Computed values

crystal	system	functional	remark	result
zincblende Ge0.5Si0.5	copper replacing germanium, ordered structure, -1 charge state	HSE06 hybrid DFT	rough, as its electronic state depends on the k-points	d_Cu–Si (4 nearest Si) 2.29 Å
4H-SiC	copper replacing carbon, 4H, C(k) site, neutral charge state, 3 unpaired electrons	r2SCAN meta-GGA	-	d_Cu–Si (4 nearest Si) 2.11 Å; Cu–Si stretching force constant for the 4 nearest Si neighbors 12.9 eV/Å²